According to PBEsol+SOC, BaCdCu2O4 (Cmmm, no. 65) (remark: doubtful: it includes the strain energy of another functional's geometry) has a mixing enthalpy with respect to Cmmm BaCu3O4 and Cmmm BaCd3O4 of 58.71 meV per atom.